First-principles data

r²SCAN+rVV10 predicts that PtPd3K2Se6 [R-3m, #166] has an electron mass m* in the basal (ab) plane of 0.53 m₀ and an effective mass of electrons along the crystallographic c axis of 0.89 m₀.
r²SCAN+rVV10 predicts that ReH6Cl12 [P-1, #2] has an electron mass 3° off the a-axis of 3.7 m₀ and an effective electron mass at 9° to the c direction of 33 m₀.
r²SCAN+rVV10 predicts that C11H12O5 [P-1] has an effective mass of electrons at an angle of 2° to the normal of the (100) plane of 5.1 m₀, an electron mass 7° off the [01−1] direction of 16 m₀ and an electron mass 28° off the [011] direction of 22 m₀.
DFT-r2SCAN predicts that LiSrAlF6 (lithium strontium hexafluoroaluminate) [P21/c, #14] has an effective mass of electrons at an angle of 16° to the normal of the (100) plane of 0.61 m₀ and an electron effective mass perpendicular to that direction of 0.58 m₀.
r²SCAN+rVV10 gives C12H24CdCl6N4O2 [P-1, #2] an electron effective mass at 2° from the b axis of 26 m₀.
r²SCAN+rVV10 gives CaPmCuSe3 [P21/m] an effective electron mass in the b direction of 0.28 m₀ and an electron mass parallel to the a-axis of 0.38 m₀.
r²SCAN+U+rVV10 predicts that TiGaTl2Cl6 [P-1, #2] has an electron mass 8° off the [101] direction of 1.5 m₀, an electron mass 16° off the [10−1] direction of 2.8 m₀ and an electron effective mass at 16° from the normal to the ac plane of 10 m₀.
DFT-r2SCAN gives Sr2Bi2O7 [Imma] an effective electron mass in the b direction of 0.30 m₀, an effective mass of electrons along the crystallographic c axis of 0.30 m₀ and an electron mass parallel to the a-axis of 0.35 m₀.
DFT-r2SCAN predicts that Nb4LaNaO12 [I4/mmm, #139] has an electron mass m* in the basal (ab) plane of 0.32 m₀.
DFT-r2SCAN gives In3Al13S21 [Cm] an effective electron mass in the b direction of 1.7 m₀, an electron mass 15° off the [10−1] direction of 2.2 m₀ and an electron effective mass at 33° from c* of 5.6 m₀.
r²SCAN+U predicts that Nb3MoP6O24 [R3, #146] has an electron mass m* in the basal (ab) plane of 6.7 m₀ and an effective mass of electrons along the crystallographic c axis of 7.2 m₀.
DFT-r2SCAN gives Sr3BaGe2 [Pmc21, #26] an electron mass parallel to the a-axis of 0.11 m₀, an effective mass of electrons along the crystallographic c axis of 0.40 m₀ and an effective electron mass in the b direction of 0.57 m₀.